* amorphous In-Zn oxide (In:Zn = 1:3), O atom (bonded to 4 Zn; 2.62 Å from the defect) at interstitial H (charge -1; as H on metal; nearest metals Zn at 1.8 Å, Zn at 1.9 Å, In at 2.1 Å, Zn at 2.9 Å and Zn at 3.0 Å): HSE06 on r2SCAN geometries (remark: such values missed their lab check; a learned potential made the glass; usually not the lowest form at this charge) nuclear quadrupole coupling constant C_Q of ¹⁷O 4.62 MHz
* a-InGaZnO4, O atom (bonded to 1 In, 1 Ga and 1 Zn; 2.93 Å from the defect) at an O vacancy holding two H (charge +2; as one H on metal and a hydroxyl; the missing O was bonded to 3 In; nearest metals In at 2.0 Å, In at 2.1 Å, In at 2.3 Å, Zn at 3.1 Å and In at 3.2 Å): LAK on r2SCAN geometries (remark: such values missed their lab check; a learned potential made the glass) nuclear quadrupole coupling constant C_Q of ¹⁷O 3.75 MHz
* amorphous indium gallium zinc oxide with an atomic ratio of In:Ga:Zn = 2:2:1, O atom (bonded to 1 In and 2 Ga at 1.84 to 2.19 Å), defect-free, quenched sample 5: r2SCAN with semicore states (remark: such values missed their lab check; a learned potential made the glass) nuclear quadrupole coupling constant C_Q of ¹⁷O 5.40 MHz
* a-In2O3, O atom (bonded to 4 In; 2.74 Å from the defect) at an O vacancy holding one H (charge -1; as H on metal; the missing O was bonded to 3 In; nearest metals In at 1.8 Å, In at 1.9 Å, In at 2.2 Å, In at 3.5 Å and In at 3.5 Å): LAK on r2SCAN geometries (remark: such values missed their lab check; a learned potential made the glass; it may ionize in a larger cell; metals trap two of the electrons, and in HSE06 such forms are almost never as stable as charge +1) nuclear quadrupole coupling constant C_Q of ¹⁷O -2.50 MHz
* amorphous indium gallium zinc oxide with an atomic ratio of In:Ga:Zn = 3:1:2, O atom (bonded to 2 In, 1 Ga and 1 Zn at 2.05 to 2.17 Å), defect-free, quenched sample 5: r2SCAN with semicore states (remark: such values missed their lab check; a learned potential made the glass) nuclear quadrupole coupling constant C_Q of ¹⁷O 2.62 MHz
* amorphous indium gallium zinc oxide with an atomic ratio of In:Ga:Zn = 1:3:6, O atom (bonded to 1 Ga and 2 Zn; 3.69 Å from the defect) at interstitial H (charge -1; as a hydroxyl; nearest metals Zn at 2.4 Å, Zn at 2.4 Å, Zn at 2.6 Å, Zn at 2.7 Å and In at 2.7 Å): HSE06 on r2SCAN geometries (remark: such values missed their lab check; a learned potential made the glass; it may ionize in a larger cell; metals trap two of the electrons, and in HSE06 such forms are almost never as stable as charge +1) nuclear quadrupole coupling constant C_Q of ¹⁷O 3.57 MHz
* amorphous indium gallium zinc oxide with an atomic ratio of In:Ga:Zn = 4:2:3, O atom (bonded to 4 In; 2.59 Å from the defect) at an O vacancy (charge 0; the missing O was bonded to 2 In and 2 Zn; nearest metals In at 2.1 Å, Zn at 2.1 Å, Zn at 2.6 Å, In at 3.2 Å and In at 3.5 Å): r2SCAN (remark: such values missed their lab check; a learned potential made the glass; it may ionize in a larger cell; includes a lasting rearrangement of the glass) nuclear quadrupole coupling constant C_Q of ¹⁷O -3.52 MHz, electric field gradient asymmetry parameter 0.18
* amorphous indium gallium zinc oxide with an atomic ratio of In:Ga:Zn = 1:3:2, O atom (bonded to 2 Ga and 1 Zn; 3.08 Å from the defect) at interstitial H (charge +1; as a hydroxyl; nearest metals Zn at 2.4 Å, In at 2.4 Å, Zn at 2.5 Å, Zn at 2.7 Å and Zn at 2.7 Å): r2SCAN (remark: such values missed their lab check; a learned potential made the glass) nuclear quadrupole coupling constant C_Q of ¹⁷O 4.73 MHz, electric field gradient asymmetry parameter 0.14
* amorphous indium gallium zinc oxide with an atomic ratio of In:Ga:Zn = 2:1:1, O atom (bonded to 1 In, 1 Ga and 2 Zn at 1.84 to 2.64 Å), defect-free, quenched sample 4: r2SCAN (remark: such values missed their lab check; a learned potential made the glass) nuclear quadrupole coupling constant C_Q of ¹⁷O -4.23 MHz, electric field gradient asymmetry parameter 0.28
* amorphous indium gallium zinc oxide with an atomic ratio of In:Ga:Zn = 2:1:2, O atom (bonded to 1 In, 1 Ga and 1 Zn; 3.48 Å from the defect) at interstitial H (charge -1; as H on metal; nearest metals Zn at 1.6 Å, Ga at 1.8 Å, In at 3.0 Å, Zn at 3.5 Å and In at 3.5 Å): r2SCAN (remark: such values missed their lab check; a learned potential made the glass; usually not the lowest form at this charge; includes a lasting rearrangement of the glass) nuclear quadrupole coupling constant C_Q of ¹⁷O 2.80 MHz, electric field gradient asymmetry parameter 0.49
* amorphous InZnO_x (In/Zn = 1/1), O atom (bonded to 1 In and 3 Zn; 3.66 Å from the defect) at interstitial H (charge -1; as a hydroxyl; nearest metals Zn at 2.2 Å, Zn at 2.4 Å, In at 2.6 Å, In at 2.6 Å and In at 2.7 Å): LAK on r2SCAN geometries (remark: such values missed their lab check; a learned potential made the glass; metals trap two of the electrons, and in HSE06 such forms are almost never as stable as charge +1; includes a lasting rearrangement of the glass) nuclear quadrupole coupling constant C_Q of ¹⁷O -2.33 MHz